{"formula": "rock-salt MgO with 2 Zr for Mg and 2 Mg vacancies per 16 formula units", "case": "most stable configuration found, cell and ions fully relaxed, C2/m symmetry", "xc": "r²SCAN+rVV10", "remark": "not checked against measurements", "effective coordination number of Zr": 5.5, "largest displacement of Zr from its ideal site [Å]": 0.24, "largest displacement of O from its ideal site [Å]": 0.22}
{"formula": "perovskite-phase BaZrO3 with 1 barium substituted for zirconium and 1 oxygen vacancy for every 8 formula units", "case": "space group P1, fully optimized lattice, most stable atomic arrangement found", "xc": "r²SCAN+rVV10", "remark": "not checked against measurements", "effective coordination number of Zr": 5.7, "largest displacement of Zr from its ideal site [Å]": 0.24, "largest displacement of O from its ideal site [Å]": 0.34}